First-principles data

Formula, Space group, Case, Theory, Volume [Å³/atom]
HfInYTe5, P-1, -, r2SCAN+rVV10, 34.4
FeCoZnCuS4, P2, -, r2SCAN+rVV10, 18.1
1T-hafnium disulfide, -, treated as non-magnetic, r2SCAN+rVV10, 22.4
LaPdCu2, Cmcm, -, r2SCAN+rVV10, 19.0